First-principles data

crystal	symmetry	system	theory	remark	result
Sn on Ga's site near the interface of amorphous HfO2 on amorphous InGaZnO4	-	6.2 Å into the amorphous InGaZnO4 from interface 1, at a site bonded to 4 O	DFT (r2SCAN)	one site in one model; shallow levels aren't counted	stable charge q between the valence and conduction band edges of a-InGaZnO4 1 e
the gas-phase reaction CH3CH2NH2 → CH2NH2 + CH3	-	-	a collision-limit estimate on PBE0-D3(BJ) with Lindemann falloff	not checked against measurements	log₁₀ kub (s⁻¹), upper bound at T = 300 °C and p(N2) = 100 Pa -11.9
gas-phase dissociative electron attachment e⁻ + YH(NMe2)2 → Y(NMe2)2⁻ + H	-	-	ωB97M-V//ωB97X-D3(BJ)	not checked against measurements	thermodynamic threshold energy at 0 K 2.40 eV
Cl diffusion along the Σ5 (001) twist grain boundary in fcc Ir	-	-	DFT-PBEsol	the same calculation in r2SCAN missed its lab check	activation energy for migration of the Cl–vacancy pair on Ir sites along [310] 2.36 eV; activation energy for migration of the Cl–vacancy pair on Ir sites along [-130] 2.36 eV
wurtzite AlN with Hf on 6.25% of the cation sites and compensating vacancies on 2.08% of the cation sites	-	(0001) film at +1% biaxial strain, one quasi-random Al44Hf3N48 cell, uniform polarization reversal through the layered hexagonal structure	HSE06 on r2SCAN+rVV10 geometries	not checked against measurements	activation barrier for ferroelectric switching 285.3 meV per formula unit
A-La2O3	-	yttrium incorporated on the lanthanum sublattice complexed with strontium incorporated on the lanthanum sublattice, charge 0, spin 1/2, about C1 symmetry, nucleus: Y with 6 O at 2.21 to 2.47 Å, part of the defect, 2.42 Å from the atom with the most spin	r2SCAN on HSE06 geometries	a lower, rearranged state exists; the isotropic part lacks core polarization	isotropic hyperfine constant a of yttrium-89 9.04 MHz; ⁸⁹Y dipolar hyperfine coupling constant T (A∥ = A_iso + 2T) 0.28 MHz
Fe substituting for Hf in free-standing monolayer 1T-HfSe2	-	-	rev-vdW-DF2	depends on the cell's size; a lower bound, as the guest's own compounds aren't counted; not checked against measurements	E^f(q = 0) at the Hf-rich limit, Fe chemical potential set by bulk bcc Fe 4.49 eV; E^f(q = 0) at the Se-rich limit, Fe chemical potential set by bulk bcc Fe 0.67 eV
Si3H8* → SiH3SiHSiH3* + H* on Si-terminated TaSi2(10-12) with 11.8 Si/nm² preadsorbed	-	periodic surface cell of 1.53 square nanometres	rev-vdW-DF2	this method missed its lab check on clean surfaces' barriers	intrinsic activation energy of the surface step, from the adsorbed reactant 0.51 eV; transition-state energy relative to the separately adsorbed products 1.69 eV; transition-state energy referenced to the vapour-phase reactant -0.16 eV
bare Rh(111)	-	ordered monolayer of the amine C18H39N (R-NH2 → RNH2*, R = octadecyl), 4.6 molecules per nm², 2 per cell	rev-vdW-DF2	not checked against measurements	reaction energy per molecule relative to the uncoated surface and gas-phase molecules (negative = favorable) -2.48 eV; areal reaction energy ΔE/A (uncoated surface and gas as reference, ΔE < 0 favorable) -11.4 eV/nm²; substrate work function before coating 5.46 eV
N(CH3)2 ligand loss, Al(N(CH3)2)3* → Al(N(CH3)2)2* + N(CH3)2*, on the Al-terminated RuAl(100) surface carrying 11.2 preadsorbed F atoms per nm²	-	periodic surface cell of 1.61 square nanometres	rev-vdW-DF2	this method missed its lab check on clean surfaces' barriers; the barrier may be too high, as the path starts above the reactants' lowest state; the layer rearranges into a higher form than its reference, and a lower one may exist; the search may have missed a lower arrangement of the layer; any barrier to entering the layer is left out	transition-state energy referenced to the vapour-phase reactant -2.06 eV
amorphous Ga2O3	-	O atom (bonded to 3 Ga; 3.09 Å from the defect) at an O vacancy with one H 2.5 Å away (charge -1; as H on metal; the missing O was bonded to 3 Ga; the metals nearest to the vacant site are Ga at 1.1 Å, Ga at 1.6 Å, Ga at 2.5 Å, Ga at 3.1 Å and Ga at 3.4 Å)	DFT (r2SCAN)	such values missed their lab check; a learned potential made the glass; metals trap two of the electrons	nuclear quadrupole coupling constant C_Q of ¹⁷O 5.71 MHz; EFG tensor asymmetry 0.27
C	Fd-3m, No. 227	substitutional Al on the C site at the Lomer dislocation core, Burgers vector 1/2⟨110⟩, line along ⟨110⟩, glide plane (001), core structure: 5/7 ring, one defect per 10.1 Å of line	DFT (r2SCAN)	this method missed its lab check in Si; the crystal between the cell's cores is strongly sheared	dislocation binding energy of the defect with charge -1, positive if attractive 6.00 eV; dislocation binding energy of the defect with charge 0, positive if attractive 6.00 eV